When WSe2/MoSSe bilayer is calculated with r2SCAN+rVV10 with HSE06 band edges (remark: this method failed a lab check: barrier for holes), the VBO (MoSSe relative to WSe2) is -0.340 eV.
When Im-3m Cr(100) on F-43m GaN(100) is calculated with r2SCAN+rVV10 (remark: this method failed a lab check: work of separation), the work of separation (WoS) is 4.87 J/m².